Simulation summary

adsorbed Pt(CH$_2$CHCH) on the Si-terminated (011) facet of PtSi (axes chosen so that b < a < c)
functional: rev-vdW-DF2
shortest bond from adsorbate Pt to surface Si: 2.43 Å
shortest bond from adsorbate Pt to surface Pt: 2.85 Å
shortest bond from adsorbate C to surface Si: 1.89 Å
longest Pt-C bond length within the adsorbate: 2.26 Å
longest C-H bond length within the adsorbate: 1.11 Å
longest C-C bond length within the adsorbate: 1.53 Å